DFT (PBEsol) gives the (100) surface of strontium telluride SrTe3 (P-42_1m) (11.6 Å slab) a mean NN distance of 3.092 Å, a vertical distance between the film's topmost and bottommost nuclei of 11.00 Å and a min. internuclear distance of 2.972 Å. DFT (r2SCAN) predicts that the (010) surface of La-Rh-Zn compound LaRh2Zn5 (Immm) (7.5 Å slab) has a mean NN distance of 2.569 Å, a vertical distance between the film's topmost and bottommost nuclei of 6.201 Å and a min. internuclear distance of 2.490 Å. DFT (r2SCAN) gives the (100) surface of RhGa3 (P42/mnm) (16.2 Å film) a mean NN distance of 2.436 Å, a vertical distance between the film's topmost and bottommost nuclei of 14.95 Å and a min. internuclear distance of 2.362 Å. DFT (r2SCAN) gives the (100) surface of ZrTiZnGa (I-4m2) (6.2 Å film) a mean NN distance of 2.802 Å, a vertical distance between the film's topmost and bottommost nuclei of 4.276 Å and a min. internuclear distance of 2.779 Å.